First-principles data

According to r2SCAN, Sc1 Sn1 Zr1 (P4/nmm, #129) has a real permittivity ε′ at 633 nm of 4.5 and an imaginary permittivity ε″ at 633 nm of 24.